Simulation summary

WTa3C4 in Amm2 by TM → volume 13.5 Å³ per atom
HfN3VZr in P-6m2, hexagonal by PET-MAD-S 1.6 (machine-learned potential) → lowest optical phonon at the zone centre (negative if imaginary) 78.89 cm⁻¹